Compound	Space group	System	Theory	Remark	Result
BaSrHfZrO6	Pmmm	-0.5% uniaxial strain along [001]	PBEsol	doubtful	hole effective mass mh* harmonically averaged over directions 1.247 m0
La₂ScTiO₆	P4/mmm, No. 123	-	r2SCAN	-	DOS near EF (about ±0.2 eV) 0.408 states/eV per atom
CaCdF₄	R-3m, No. 166	-	LDA	doubtful	hole effective mass mh* harmonically averaged over directions 3.724 m0
Ti₂PtPdSi₂	Pmn2₁, No. 31	-2.4% uniaxial deformation along [001]	PBE	-	volume 15 Å³/atom